First-principles data

Formula; Symmetry; Theory; Result
Pt₅Ag₆ intermetallic; C2/m, #12; r2SCAN; "average Bader volume per Pt atom 17.6 Å3; average Bader volume per Ag atom 15.1 Å3"
double perovskite La₂CoMnO₆; P2₁/c, #14; r²SCAN+U; "average Bader volume per La atom 17.3 Å3; average Bader volume per Co atom 8.3 Å3; average Bader volume per Mn atom 6.6 Å3; average Bader volume per O atom 11.5 Å3"
Hf₂Mn₃Ga intermetallic; P6₃/mmc, #194; r2SCAN; "average Bader volume per Hf atom 16.3 Å3; average Bader volume per Mn atom 15.8 Å3; average Bader volume per Ga atom 18.2 Å3"
Hf₆VIr₅ intermetallic; Cmmm, #65; r2SCAN; "average Bader volume per Hf atom 12.9 Å3; average Bader volume per V atom 14.2 Å3; average Bader volume per Ir atom 23.0 Å3"
SrPd₂In₂ intermetallic; Pnma, #62; r2SCAN; "average Bader volume per Sr atom 19.8 Å3; average Bader volume per Pd atom 25.4 Å3; average Bader volume per In atom 23.0 Å3"
MgAm2VO6; C2/m; r²SCAN+U; "average Bader volume per Mg atom 4.3 Å3; average Bader volume per Am atom 17.0 Å3; average Bader volume per V atom 6.6 Å3; average Bader volume per O atom 11.8 Å3"
Mg2AlSi; P21/m; r2SCAN; "average Bader volume per Mg atom 6.9 Å3; average Bader volume per Al atom 23.2 Å3; average Bader volume per Si atom 39.0 Å3"
Ba₄Sr₄Mg intermetallic; I4/m, #87; r2SCAN; "average Bader volume per Ba atom 49.2 Å3; average Bader volume per Sr atom 63.4 Å3; average Bader volume per Mg atom 63.7 Å3"
strontium magnesium silver germanide SrMgAgGe₂; I4̄m2, #119; r2SCAN; "average Bader volume per Sr atom 19.5 Å3; average Bader volume per Mg atom 6.9 Å3; average Bader volume per Ag atom 24.7 Å3; average Bader volume per Ge atom 29.7 Å3"
SmCo2In; Pmma; r2SCAN; "average Bader volume per Sm atom 19.5 Å3; average Bader volume per Co atom 14.4 Å3; average Bader volume per In atom 26.5 Å3"
NaSbTeO6; P-31c; r2SCAN; "average Bader volume per Na atom 8.8 Å3; average Bader volume per Sb atom 9.2 Å3; average Bader volume per Te atom 8.7 Å3; average Bader volume per O atom 15.7 Å3"
Ca₃Ag₈Zn intermetallic; R3m, #160; r2SCAN; "average Bader volume per Ca atom 14.9 Å3; average Bader volume per Ag atom 23.1 Å3; average Bader volume per Zn atom 22.2 Å3"
calcium iridium antimonide CaIr₂Sb₂; P4/nmm, #129; r2SCAN; "average Bader volume per Ca atom 14.2 Å3; average Bader volume per Ir atom 24.9 Å3; average Bader volume per Sb atom 21.2 Å3"
Mg₃Pd₂Sn₂ intermetallic; C2/m, #12; r2SCAN; "average Bader volume per Mg atom 6.8 Å3; average Bader volume per Pd atom 29.8 Å3; average Bader volume per Sn atom 28.2 Å3"
C₁₃H₉ClF₅N; Pc, #7; r²SCAN+rVV10; "average Bader volume per C atom 9.9 Å3; average Bader volume per H atom 5.5 Å3; average Bader volume per N atom 10.8 Å3; average Bader volume per Cl atom 36.0 Å3; average Bader volume per F atom 15.2 Å3"
NiIr₃ intermetallic; C2/m, #12; r2SCAN; "average Bader volume per Ni atom 9.8 Å3; average Bader volume per Ir atom 14.7 Å3"
V₄Ni₁₅Cu intermetallic; P4/mmm, #123; r2SCAN; "average Bader volume per V atom 9.0 Å3; average Bader volume per Ni atom 11.4 Å3; average Bader volume per Cu atom 10.8 Å3"
Cr₂Ni₉Pd intermetallic; P4/mmm, #123; r2SCAN; "average Bader volume per Cr atom 9.8 Å3; average Bader volume per Ni atom 11.3 Å3; average Bader volume per Pd atom 14.5 Å3"
ZrAgIn; P-6m2; r2SCAN; "average Bader volume per Zr atom 17.3 Å3; average Bader volume per Ag atom 22.0 Å3; average Bader volume per In atom 22.6 Å3"
zinc gallium arsenide ZnGa₃As₄; I4̄2m, #121; r2SCAN; "average Bader volume per Zn atom 15.9 Å3; average Bader volume per Ga atom 16.9 Å3; average Bader volume per As atom 28.5 Å3"
Cs₂CN₂; Immm, #71; r²SCAN+rVV10; "average Bader volume per Cs atom 37.8 Å3; average Bader volume per C atom 6.2 Å3; average Bader volume per N atom 22.6 Å3"
cerium platinum beryllium silicide Ce₂Pt₄BeSi₃; P4̄m2, #115; r2SCAN; "average Bader volume per Ce atom 19.1 Å3; average Bader volume per Pt atom 24.3 Å3; average Bader volume per Be atom 3.2 Å3; average Bader volume per Si atom 11.9 Å3"
ScWN3; P21/m; r2SCAN; "average Bader volume per Sc atom 9.5 Å3; average Bader volume per W atom 11.4 Å3; average Bader volume per N atom 15.6 Å3"
Au₆ZnAl intermetallic; P6̄m2, #187; r2SCAN; "average Bader volume per Au atom 19.0 Å3; average Bader volume per Zn atom 11.4 Å3; average Bader volume per Al atom 7.9 Å3"